* splitting of surface-bound Si₂H₆ into 2 surface-bound SiH₃ fragments on molybdenum(110) with a pre-existing fluorine coverage of 7.1 atoms per nm², surface cell area 1.12 nm²: RPBE//rev-vdW-DF2 (remark: the layer rearranges into a higher form than its reference, and a lower one may exist; an adsorbed state may be short-lived; no saddle, and the path may rise further; the top lies below the separated reactants or products) energy of the highest point on the proposed reaction path with respect to the isolated adsorbed products -0.14 eV
* the reaction HCl* → Cl* + H* on Si-terminated NbSi2(10-12) precovered with 13.7 O per nm², 1.53 nm² cell: rev-vdW-DF2 (remark: this method missed its lab check on clean surfaces' barriers; the surface itself rearranges; the layer rearranges into a lower form than its reference; the layer has a lower arrangement that the search missed; counts from the reactant's rearranged layer; the top may be too high, as its layer is in a higher form than the reactant's; may include a further rebuilding of the surface; a lower path, on which other bonds change too, may exist; no saddle, as the path falls straight to the products) energy of the highest point on the proposed reaction path with respect to the isolated adsorbed products 2.31 eV